Ga₂ZnZr (No. 123)
functional: PBEsol
energy of formation: -0.54 eV/atom